{"formula": "single Rh adatom on H-terminated Si(111) (one H per surface Si atom)", "case": "including any reaction with the surface", "xc": "rev-vdW-DF2", "remark": "the same calculation in r2SCAN+rVV10 missed its lab check; it reacts with the surface, and a lower structure may well be missing", "single-atom adsorption strength relative to the gas-phase atom (higher = more strongly bound) [eV]": 4.82}
{"formula": "a single Rh adatom on Si0.5Ge0.5(100)-(2×1), with one H on each dimer atom", "case": "including any reaction with the surface", "xc": "r2SCAN+rVV10", "remark": "this method missed its lab check; an atom lies within the surface; it reacts with the surface, and a lower structure may well be missing", "single-atom adsorption strength relative to the gas-phase atom (higher = more strongly bound) [eV]": 4.69}
{"formula": "single Pt adatom supported on a WSe2 monolayer sheet", "case": "unreacted with the surface", "xc": "PBEsol", "remark": "the same calculation in r2SCAN+rVV10 missed its lab check; the program warned about an electronic state", "single-atom adsorption strength relative to the gas-phase atom (higher = more strongly bound) [eV]": 3.18}
{"formula": "single Nb adatom supported on a MoS2 monolayer sheet", "case": "unreacted with the surface", "xc": "rev-vdW-DF2", "remark": "the same calculation in r2SCAN+rVV10 missed its lab check; the program warned about an electronic state", "single-atom adsorption strength relative to the gas-phase atom (higher = more strongly bound) [eV]": 2.95}
{"formula": "single Sn adatom on the Cu(100) surface", "case": "unreacted with the surface", "xc": "RPBE", "remark": "the same calculation in r2SCAN+rVV10 missed its lab check", "single-atom adsorption strength relative to the gas-phase atom (higher = more strongly bound) [eV]": 3.16}
{"formula": "single Au adatom on Ru(0001), with a quarter layer of O in hcp hollows (2×2)", "case": "unreacted with the surface", "xc": "PBEsol", "remark": "the same calculation in r2SCAN+rVV10 missed its lab check", "single-atom adsorption strength relative to the gas-phase atom (higher = more strongly bound) [eV]": 3.14}
{"formula": "single Mo atom adsorbed on TiN(111) with a complete O overlayer at the bulk-continuation N sites", "case": "unreacted with the surface", "xc": "r2SCAN+rVV10", "remark": "this method missed its lab check; an idealized termination", "single-atom adsorption strength relative to the gas-phase atom (higher = more strongly bound) [eV]": 2.65}
{"formula": "single Cu adatom on Mo(110)-(2×1)-O with 0.5 ML of O in threefold hollow sites", "case": "unreacted with the surface", "xc": "r2SCAN+rVV10", "remark": "this method missed its lab check", "single-atom adsorption strength relative to the gas-phase atom (higher = more strongly bound) [eV]": 3.00}
{"formula": "one Ru atom adsorbed on clean p(2×2)-reconstructed Ge(100) with asymmetric dimers", "case": "including any reaction with the surface", "xc": "r2SCAN+rVV10", "remark": "this method missed its lab check; an atom lies within the surface; it reacts with the surface, and a lower structure may well be missing", "single-atom adsorption strength relative to the gas-phase atom (higher = more strongly bound) [eV]": 4.32}
{"formula": "single Cu adatom on α-cristobalite SiO2(101) with 4.9 Si-CH3 per nm²", "case": "unreacted with the surface", "xc": "r2SCAN+rVV10", "remark": "this method missed its lab check", "single-atom adsorption strength relative to the gas-phase atom (higher = more strongly bound) [eV]": 0.48}
{"formula": "single Co adatom on the Ir(111) surface", "case": "unreacted with the surface", "xc": "r2SCAN+rVV10", "remark": "this method missed its lab check", "single-atom adsorption strength relative to the gas-phase atom (higher = more strongly bound) [eV]": 4.08}
{"formula": "single Co adatom supported on a MoSe2 monolayer sheet", "case": "unreacted with the surface", "xc": "PBEsol", "remark": "the same calculation in r2SCAN+rVV10 missed its lab check", "single-atom adsorption strength relative to the gas-phase atom (higher = more strongly bound) [eV]": 2.94}
{"formula": "a single Rh adatom on bare TaC(100)", "case": "unreacted with the surface", "xc": "r2SCAN+rVV10", "remark": "this method missed its lab check", "single-atom adsorption strength relative to the gas-phase atom (higher = more strongly bound) [eV]": 4.73}
{"formula": "single Co adatom on the Rh(111) surface", "case": "unreacted with the surface", "xc": "PBEsol", "remark": "the same calculation in r2SCAN+rVV10 missed its lab check", "single-atom adsorption strength relative to the gas-phase atom (higher = more strongly bound) [eV]": 4.40}
{"formula": "isolated Cu atom adsorbed on the basal plane of single-layer 1T-SnS2", "case": "unreacted with the surface", "xc": "r2SCAN+rVV10", "remark": "this method missed its lab check", "single-atom adsorption strength relative to the gas-phase atom (higher = more strongly bound) [eV]": 3.17}
{"formula": "a single Al adatom on Al(111)", "case": "unreacted with the surface", "xc": "RPBE", "remark": "the same calculation in r2SCAN+rVV10 missed its lab check", "single-atom adsorption strength relative to the gas-phase atom (higher = more strongly bound) [eV]": 2.45}
{"formula": "one adsorbed Ir atom on the bare (110) surface of InP", "case": "including any reaction with the surface", "xc": "r2SCAN+rVV10", "remark": "this method missed its lab check; an atom lies within the surface; it reacts with the surface, and a lower structure may well be missing", "single-atom adsorption strength relative to the gas-phase atom (higher = more strongly bound) [eV]": 5.19}
{"formula": "a single In adatom on bare AlN(10-10)", "case": "unreacted with the surface", "xc": "PBEsol", "remark": "the same calculation in r2SCAN+rVV10 missed its lab check", "single-atom adsorption strength relative to the gas-phase atom (higher = more strongly bound) [eV]": 2.05}
{"formula": "isolated bismuth adatom on the clean (0001) face of alpha-phase Al2O3", "case": "unreacted with the surface", "xc": "HSE06+D3(BJ)//r2SCAN+rVV10", "remark": "the same calculation in r2SCAN+rVV10 missed its lab check", "single-atom adsorption strength relative to the gas-phase atom (higher = more strongly bound) [eV]": 1.04}
{"formula": "single Co adatom on θ-TaN(0001), with a full layer of NH in the places of the next N", "case": "unreacted with the surface", "xc": "PBEsol", "remark": "the same calculation in r2SCAN+rVV10 missed its lab check; an idealized termination", "single-atom adsorption strength relative to the gas-phase atom (higher = more strongly bound) [eV]": 3.61}
{"formula": "a single Rh adatom on bare GaN(10-10)", "case": "unreacted with the surface", "xc": "r2SCAN+rVV10", "remark": "this method missed its lab check", "single-atom adsorption strength relative to the gas-phase atom (higher = more strongly bound) [eV]": 3.14}
{"formula": "isolated Zn adatom on clean m-HfO2(-111)", "case": "unreacted with the surface", "xc": "rev-vdW-DF2", "remark": "the same calculation in r2SCAN+rVV10 missed its lab check", "single-atom adsorption strength relative to the gas-phase atom (higher = more strongly bound) [eV]": 0.26}
{"formula": "one adsorbed Rh atom on the bare (110) surface of RuAl", "case": "unreacted with the surface", "xc": "RPBE", "remark": "the same calculation in r2SCAN+rVV10 missed its lab check", "single-atom adsorption strength relative to the gas-phase atom (higher = more strongly bound) [eV]": 4.33}
{"formula": "single Mo adatom on bare bixbyite In2O3(111)", "case": "including any reaction with the surface", "xc": "HSE06+D3(BJ)//r2SCAN+rVV10", "remark": "the same calculation in r2SCAN+rVV10 missed its lab check; it reacts with the surface, and a lower structure may well be missing", "single-atom adsorption strength relative to the gas-phase atom (higher = more strongly bound) [eV]": 3.78}
{"formula": "single Cu adatom supported on a WS2 monolayer sheet", "case": "unreacted with the surface", "xc": "r2SCAN+rVV10", "remark": "this method missed its lab check", "single-atom adsorption strength relative to the gas-phase atom (higher = more strongly bound) [eV]": 1.45}
{"formula": "a single Cu adatom on bare hexagonal La2O3(0001)", "case": "unreacted with the surface", "xc": "r2SCAN+rVV10", "remark": "this method missed its lab check", "single-atom adsorption strength relative to the gas-phase atom (higher = more strongly bound) [eV]": 1.40}
{"formula": "lone copper adatom on otherwise adsorbate-free β-Mo2N(001)", "case": "unreacted with the surface", "xc": "RPBE", "remark": "the same calculation in r2SCAN+rVV10 missed its lab check", "single-atom adsorption strength relative to the gas-phase atom (higher = more strongly bound) [eV]": 2.63}
{"formula": "single Co adatom on the Ag(111) surface", "case": "unreacted with the surface", "xc": "r2SCAN+rVV10", "remark": "this method missed its lab check", "single-atom adsorption strength relative to the gas-phase atom (higher = more strongly bound) [eV]": 2.61}